DFT results

CaCoOsO6 in P312 was studied in r2SCAN+U, where its frequency of the uppermost Co NQR line equals 2.57 MHz, its V$_{zz}$(Os) equals -20.0 ×10²¹ V/m², its EFG asymmetry parameter η at the Os site equals 0.13, its abs(C$_Q$) for Os equals 415 MHz and its frequency of the uppermost Os NQR line equals 208 MHz.